{"compound": "Ge1 Ir1 Ti1", "space_group": "Pnma", "system": "spin-unpolarized", "method": "r2SCAN meta-GGA", "incompressibility [GPa]": 205}
{"compound": "As1 Ir1 Sc1", "space_group": "P6̄2m", "method": "r2SCAN meta-GGA", "incompressibility [GPa]": 175}
{"compound": "MgPt3S4", "space_group": "Pm-3n", "system": "no spin", "method": "r2SCAN meta-GGA", "incompressibility [GPa]": 137}
{"compound": "Cl3 Y1", "space_group": "P6₃/m", "method": "r2SCAN meta-GGA", "incompressibility [GPa]": 31}